Computed values

With DD-PBE0 on HSE06 geometries, we obtain for a pair made of N incorporated on the C sublattice and As incorporated on the Si sublattice in 4H-carborundum in P63mc, #186 (4H polytype, charge +1, spin 1/2, on the hexagonal site of C and the quasi-cubic site of Si, about Cs symmetry, nucleus: C with 4 Si at 1.86 to 1.90 Å, 4.67 Å from the atom with the most spin, mean of 2 alike) a ¹³C Fermi contact term a of 14.7 MHz, an anisotropic ¹³C HFC A_aniso (A∥ = A_iso + 2A_aniso) of 1.07 MHz and a spin-up minus spin-down electron count in the atom's Voronoi cell of 0.013 electrons.